DFT results

## vacancy on the C sublattice near the nitrided SiO₂/4H-SiC interface on the polar faces, 5.8 Å into the 4H-SiC from interface 2, the C face, (000-1), of 4H-SiC against nitrided SiO2, at a site bonded to 4 Si
HSE06 results
remark: one site in one model
total spin moment in charge state -1: 1 μ_B
shortest Si-Si distance across the vacancy in charge state -1: 2.54 Å
largest local magnetic moment by Hirshfeld analysis, on Si, charge state -1: 0.22 μ_B